PBE predicts that KCuVN2 (P-4m2) has a magnetic moment per atom of 0.17 μB/atom.
PET-MAD-S 1.6 (machine-learned potential) gives Ta2O5 (Cmmm) (+2.25% biaxial strain in the (001) plane, other dimensions held) a strain-induced change in total energy of 22.32 meV/atom and an average in-plane stress (tensile positive) of 10.99 GPa.
PBEsol predicts that tetragonal Al5Co2Cu2Ni (No. 99) (-1.5% biaxial strain in the (001) plane) has a mean atomic volume of 11.9 Å^3/atom.
HSE06@PBE predicts that a two-dimensional crystal of Cl3Ga4N3 (-2% uniaxial strain along a shortest lattice vector) has a calculated min. direct gap of 3.898 eV.